Simulation summary

When Ti2ZrS4Se2 (P3m1) is calculated with HSE06+D3(BJ), the calculated band gap is 0.35 eV. When MgC2 (P42/mnm) is calculated with PBEsol, the lowest q = 0 optical phonon frequency ν_opt (minus sign if imaginary) is -104.8 cm^-1, the relative permittivity εr (electronic contribution, averaged over directions) is 4.302, the long-wavelength refractive index n∞ averaged over polarisation directions is 2.074 and the optical birefringence (extraordinary minus ordinary) is -0.171. When PtIrSi (P4/nmm) (same cell size and shape as PtNiSi) is calculated with r2SCAN, the calculated band gap is 0.00 eV. We ran HSE06 on Ta3Ru4Al (Cmmm) (remark: doubtful: the k-mesh, or the interpolation on it, may be too coarse) and found that its electronic density of states near the Fermi level (within about 0.2 eV) is 0.558 states/eV per atom. When TiRh2Zn (Pmmm) is calculated with PBEsol (remark: without LO-TO splitting), the highest Γ-point phonon frequency is 289 cm^-1. We ran PET-OMat-S (machine-learned potential) on HfZrVN3 (P63mc) (remark: without LO-TO splitting) and found that its highest Γ-point phonon frequency is 665 cm^-1. We ran r2SCAN+SOC on TaMo6 (R-3m) (+1% (0001) biaxial strain) and found that its average volume per atom is 16.1 Å3/atom. We ran PBEsol on Ti3MoC2N2 (Cmmm) and found that its E_form is -1.20 eV per atom. We ran vdW-DF-cx on ZrMo2C (Cmmm) (same cell size and shape as ZrTa2C) and found that its electronic density of states near the Fermi level (within about 0.2 eV) is 0.965 states/eV per atom and its ⟨vF⟩ is 3.037 10⁵ m/s. We ran HSE06 on Cu3BiS4 (I-42m) and found that its average volume per atom is 20.4 Å3/atom. We ran PET-MAD-S 1.6 (machine-learned potential) on Rb2As2Cl3F5 (P1) and found that its GH is 3.07 GPa, its modulus of elasticity (Hill average) is 8.42 GPa, its highest Γ-point phonon frequency of the simulation cell is 665.4 cm^-1, its Poisson's ratio νH in the Hill approximation is 0.371, its vL (polycrystal) is 2.308 km/s and its transverse acoustic velocity vT in polycrystalline form is 1.045 km/s. We ran HSE06+BSE on AlB3N4 (Cm) and found that its electron–hole binding energy of the lowest direct excitonic state is 0.383 eV, its energy of the lowest optically active exciton is 4.007 eV and its refractive index at 589 nm including excitonic effects is 2.283. We ran PET-OMAD-S (machine-learned potential) on AuZnIn2 (P63/mmc) and found that its C11 is 78.89 GPa, its C12 is 90.28 GPa, its C13 is 41.24 GPa, its C33 is 55.72 GPa and its C44 is -4.95 GPa. When GaAl2P2Sb (I-4m2) (+2% (001) biaxial strain) is calculated with MS2, the total energy per atom referenced to zero strain is 6.708 meV/atom and the average in-plane stress (σxx + σyy)/2 (tensile > 0) is 2.232 GPa. We ran PBEsol on MgHg3RhNi (C2/m) and found that its lowest q = 0 optical phonon frequency ν_opt (minus sign if imaginary) is 26.80 cm^-1. When Cd2Hg4STe5 (P3m1) (+1% [1-100] uniaxial strain) is calculated with HSE06, the calculated band gap is 0.00 eV. When Mg2CuInSe4 (I-42m) (same cell size and shape as Mg2CuGaSe4) is calculated with PBEsol, the calculated direct gap Eg,dir is 0.834 eV. When Sc4NbV3Si4 (I-42m) is calculated with PBEsol, the electronic density of states near the Fermi level (within about 0.4 eV) is 0.828 states/eV per atom, the DOS spin polarization near EF is 0.16 %, the highest Γ-point phonon frequency of the simulation cell is 372.6 cm^-1 and the largest single-site spin moment (m_max) is 0.134 μB. When K2PdF3Br (Amm2) is calculated with HSE06, the calculated band gap is 2.66 eV. When Ta2WTi (Fm-3m) is calculated with r2SCAN, the lowest q = 0 optical phonon frequency ν_opt (minus sign if imaginary) is 119.2 cm^-1. When TaWTi (Amm2) (same cell size and shape as TaWMo) is calculated with PBEsol, the bulk resistivity at room temperature is 22.8 micro-ohm cm. When Mo2IrNi (I4/mmm) is calculated with optPBE-vdW, the average volume per atom is 14.3 Å3/atom. We ran PBEsol on WTa2S2Se4 (Cm) (remark: doubtful: it includes the strain energy of another functional's geometry) and found that its E_form is -0.88 eV per atom. We ran LDA on ordered HfSe1.5Te0.5 (P3m1) (-0.75% [1-100] uniaxial strain) and found that its calculated band gap is 0.00 eV.